Simulation summary

crystal	symmetry	case	method	remark	result
Cd3CoSe2S2	Amm2	no spin	PBE	-	energy relative to the ferromagnetic start 619.8 meV per Co atom
ZnBiF6	R-3	-1.2% uniaxial strain along [0001]	PET-MAD-S 1.6 (machine-learned potential)	doubtful: it relaxed to a cell whose proportions differ from the given one's by over 8%	energy relative to the unstrained cell 0.257 meV/atom; uniaxial stress, positive in tension -0.481 GPa